Ce6Si4S17 (space group P-1) by r2SCAN meta-GGA => E_form -1.73 eV atom⁻¹
CsYPuBr6 (space group P-31c) by r²SCAN+rVV10 => E_form -2.00 eV atom⁻¹
InS (space group R3m) by r²SCAN+rVV10 => E_form -0.69 eV atom⁻¹ [experiment: InS (Pnnm): formation enthalpy -33 kcal/mol (298 K)]
HoIrSi (space group Pnma) by r2SCAN meta-GGA => E_form -1.18 eV atom⁻¹
PdIn₂Sn₂ (space group I4₁/amd) by r2SCAN meta-GGA => E_form -0.13 eV atom⁻¹
Ba₃Pd₇Sn₂ (space group R3̄m) by r2SCAN meta-GGA => E_form -0.62 eV atom⁻¹
RbTlZrBr₆ (space group P3̄1c) by r²SCAN+rVV10 => E_form -1.54 eV atom⁻¹
Sr₄RhCl₃ (space group P2/c) by r²SCAN+rVV10 => E_form -1.65 eV atom⁻¹
YSc₂Rh (space group Immm) by r2SCAN meta-GGA => E_form -0.49 eV atom⁻¹
YZn₂Ga₂ (space group I4/mmm) by r2SCAN meta-GGA => E_form -0.47 eV atom⁻¹
K₂Ba₃I₈ (space group C2/m) by r²SCAN+rVV10 => E_form -1.87 eV atom⁻¹
CaLaNi₁₇ (space group R3m) by r2SCAN meta-GGA => E_form -0.08 eV atom⁻¹
RhPdSb₄ (space group P2₁/c) by r2SCAN meta-GGA => E_form -0.38 eV atom⁻¹
Zr₄PdGe (space group P4/mcc) by r2SCAN meta-GGA => E_form -0.61 eV atom⁻¹
Ca₂CuNiN₂ (space group Pmmm) by r2SCAN meta-GGA => E_form -0.71 eV atom⁻¹
HfAu₈ (space group I4/mmm) by r2SCAN meta-GGA => E_form -0.18 eV atom⁻¹
Pa₅S₆ (space group C2/m) by r2SCAN meta-GGA => E_form -1.80 eV atom⁻¹
Cs₂CaGeCl₆ (space group Fm3̄m) by r²SCAN+rVV10 => E_form -2.12 eV atom⁻¹
Pt₃Sb (space group Cmmm) by r2SCAN meta-GGA => E_form -0.14 eV atom⁻¹
Sr₃SnS₄ (space group I4/mmm) by r²SCAN+rVV10 => E_form -1.97 eV atom⁻¹
MgZr₃Rh₂ (space group P4mm) by r2SCAN meta-GGA => E_form -0.51 eV atom⁻¹
CsBa₂VCl₈ (space group P2/m) by r²SCAN+U+rVV10 => E_form -2.33 eV atom⁻¹
ScV₅Ru₆ (space group Cmmm) by r2SCAN meta-GGA => E_form -0.36 eV atom⁻¹
RbAm2Cl8 (space group C2/m) by r²SCAN+rVV10 => E_form -2.20 eV atom⁻¹
NbRh₄Pt₄ (space group I4/mmm) by r2SCAN meta-GGA => E_form -0.37 eV atom⁻¹
Zr2Ti4C3Sb3 (space group C2/c) by r2SCAN meta-GGA => E_form -0.80 eV atom⁻¹
V₄Al₂CN (space group P3̄m1) by r2SCAN meta-GGA => E_form -0.74 eV atom⁻¹
PdHg (space group P2₁3) by r2SCAN meta-GGA => E_form -0.15 eV atom⁻¹ [experiment: PdHg (P4/mmm): formation enthalpy -11.3 kcal/mol]
VMn₂Ru (space group F4̄3m) by r2SCAN meta-GGA => E_form -0.17 eV atom⁻¹
Ba₅Ga₅Sn (space group P6̄m2) by r2SCAN meta-GGA => E_form -0.60 eV atom⁻¹
La₂ZnAs₄ (space group I4̄m2) by r2SCAN meta-GGA => E_form -1.08 eV atom⁻¹
C15H13FN2O (space group P21) by r²SCAN+rVV10 => E_form -0.14 eV atom⁻¹